SrWN3 (P1), at 600 K by r2SCAN -> cubic anharmonic force as a percentage of the harmonic force at classical thermal displacements 20, 4ph percentage of the scattering rate of heat-carrying modes 13, coherence contribution to lattice thermal conductivity in percent 9
Lu2O3 (Ia-3), Lu 4d5/2 core level by HSE06 -> core-level binding energy referenced to the VBM 187.59 eV
Ag3TaS4 (P-43m) by r2SCAN+rVV10 and r2SCAN -> wavenumber of the most intense Raman band 274 1/cm, strongest Raman peak area as % of total spectral area 45, scattering efficiency of the most intense Raman band 910 ×10⁻⁹ per cm per sr, differential Raman cross section per unit volume summed over all lines 2000 ×10⁻⁹ per cm per sr, mean optical dielectric constant 4.56
Ba2DySbO6 (Fm-3m), electrons by HSE06 -> 600 K Seebeck coefficient when doped to 1e+18 carriers per cubic centimeter -458 μV K⁻¹, 600 K Seebeck coefficient when doped to 1e+19 carriers per cubic centimeter -265 μV K⁻¹, 600 K Seebeck coefficient when doped to 1e+20 carriers per cubic centimeter -106 μV K⁻¹